Computed values

Within DFT-HSE06, a Ca interstitial (Caᵢ) in diamond cubic elemental silicon (charge 0, spin 1, about C3v symmetry, nucleus: Si with 4 Si at 2.36 Å, 7.07 Å from the atom with the most spin, mean of 6 alike) (remark: probably depends on the cell's size; rough, as it's sensitive to the k-mesh; the isotropic part lacks core polarization) is found to have an isotropic ²⁹Si hyperfine coupling a of -10.2 MHz and an axial ²⁹Si hyperfine coupling b (A∥ = a + 2b) of -0.08 MHz. The C-Si pair (CSi–SiC) in 4H-carborundum (4H polytype, charge +1, spin 1/2, on the hexagonal site of C and the quasi-cubic site of Si, about Cs symmetry, nucleus: Si with 3 C at 1.85 to 1.87 Å and 1 Si at 2.26 Å, 2.26 Å from the atom with the most spin, mean of 2 alike) was studied in r2SCAN on HSE06 geometries (remark: the isotropic part lacks core polarization), where its isotropic ²⁹Si hyperfine coupling a equals -12.7 MHz and its axial ²⁹Si hyperfine coupling b (A∥ = a + 2b) equals -14.6 MHz.